First-principles data

1. t-Hf₀.₅Zr₀.₅O₂ (101) slab in vacuum (P42/nmc, 6 cation layers), indexed on a 3.6 × 3.6 × 5.2 Å cell, Hf and Zr in alternate planes, bare, doped with 2 Ga for Hf and 1 O vacancy per 45 Å² cell, dopants in the second cation layer: r²SCAN+rVV10 (remark: this method missed its lab check; the doped film is only metastable; the doped film is only metastable with the dopants in the middle) segregation energy of Ga from the film's middle, negative if favorable -0.364 eV per Ga